First-principles data

Crystal, Space group, Method, Undoped Seebeck coefficient with scattering by density of states (600 K) [μV/K], Undoped Seebeck coefficient with scattering by density of states (900 K) [μV/K]
CdInAsS, R3m, HSE06 + SOC, -669, -450